DFT results

When the (11-20) facet of Cs4ZnAs2 (R-3m, No. 166) (thickness t = 12.3 Å) is calculated with HISS+SOC, the calculated band gap is 1.03 eV.
We ran mBJ on Cu2ZnSiS4 (Pmn2_1, No. 31) and found that its calculated band gap is 2.11 eV. Measurements on Cu2ZnSiS4 (Pmn21) find a band gap of 3.1 eV (wurtz-stannite, indirect, E parallel to c, extrapolated to 0 K).
We ran HSE06 hybrid DFT on the (100) surface of NbRu3 (I4/mmm) (7.7 Å film) and found that its calculated band gap is 0.00 eV. Measurements on bulk NbRu3 (phase not stated) find a band gap of 0 eV (a metal, no gap).
We ran GW (G₀W₀@PBEsol) on the (001) facet of Ca2MgO3 (Immm, No. 71) (thickness t = 14.6 Å) (remark: doubtful) and found that its calculated band gap is 3.70 eV.
When a slab cut parallel to the (0001) plane of Rh2Co (~13 Å thick ({111} of the parent cubic lattice)) is calculated with HSE12s, the calculated band gap is 0.00 eV.
When the (100) surface of AuAl (Pnma) (15.5 Å film) is calculated with HSE06 hybrid DFT, the calculated band gap is 0.00 eV. Experimentally, bulk AuAl (phase not stated) has a band gap of 0 eV (metallic, no gap).
When TiMo2S5Se (Cm) is calculated with HISS, the calculated band gap is 0.59 eV.
We ran r2SCAN50 on CdTa2O6 (C2/m) and found that its calculated band gap is 8.68 eV.
We ran HSE12 on the (101) surface of Au5Sn4 (I4/m) (11.3 Å film) and found that its calculated band gap is 0.00 eV.
We ran HSE12s on ordered CaTa0.5Nb1.5Ru3 (I4mm, No. 107) and found that its calculated band gap is 0.00 eV.
We ran HISS+SOC on the (001) facet of Bi3GaO6 (P2_1/c, No. 14) (thickness t = 12.2 Å) and found that its calculated band gap is 3.02 eV.
When the (10-10) facet of GdPdTl (P-62m, No. 189) (thickness t = 6.7 Å) is calculated with HISS, the calculated band gap is 0.00 eV.
When the (11-20) facet of BeHgS2 (R3m, No. 160) (thickness t = 9.3 Å) is calculated with HSE06 hybrid DFT, the calculated band gap is 2.41 eV.
When the (11-20) facet of ordered Ga0.5Al0.5P0.5As0.5 (P3m1, No. 156) (thickness t = 5.9 Å) is calculated with GW (G₀W₀@r2SCAN), the calculated band gap is 2.25 eV.
We ran PBEsol+DMFT on the (10-10) facet of NbMo2 (P-3m1, No. 164) (thickness t = 11.6 Å) and found that its calculated band gap is 0.00 eV.
We ran HISS on the (100) facet of BaPdSi3 (I4mm, No. 107) (thickness t = 4.4 Å) and found that its calculated band gap is 0.00 eV.